{"compound": "PtPdSi₂", "space_group": "P2₁/m", "system": "-3% isotropic strain within the (010) plane", "method": "PBEsol", "remark": "without LO-TO splitting", "highest zone-center phonon frequency [cm-1]": 404}
{"compound": "rock-salt PbSe", "space_group": "Fm3̄m", "system": "under uniaxial strain of +2% in the [110] direction", "method": "rev-vdW-DF2", "remark": "without LO-TO splitting", "highest zone-center phonon frequency [cm-1]": 49, "measured": "unstrained PbSe (NaCl type, Fm-3m): zone-centre TO phonon = 44 cm⁻¹ (77 K)"}
{"compound": "CaTe", "space_group": "P6₃/mmc", "method": "vdW-DF-C09", "remark": "without LO-TO splitting", "highest zone-center phonon frequency [cm-1]": 263}
{"compound": "GeSi₂", "space_group": "C2/m", "system": "-1.5% isotropic strain within the (001) plane", "method": "Tersoff (force field)", "remark": "without LO-TO splitting", "highest zone-center phonon frequency [cm-1]": 547}
{"compound": "LiInTe₂", "space_group": "R3m", "method": "rev-vdW-DF2", "remark": "without LO-TO splitting", "highest zone-center phonon frequency [cm-1]": 371}
{"compound": "RuNiAl2", "space_group": "P4/mmm", "system": "-1.5% uniaxial strain along [100]", "method": "PET-OMat-S (machine-learned potential)", "remark": "without LO-TO splitting", "highest zone-center phonon frequency [cm-1]": 376}
{"compound": "MnCoC₂O₆", "space_group": "R3̄", "method": "PET-OMat-S (machine-learned potential)", "remark": "without LO-TO splitting", "highest zone-center phonon frequency [cm-1]": 1376}
{"compound": "HfCl₄", "space_group": "P2/c", "method": "PBE+D3(BJ)", "remark": "without LO-TO splitting", "highest zone-center phonon frequency [cm-1]": 385}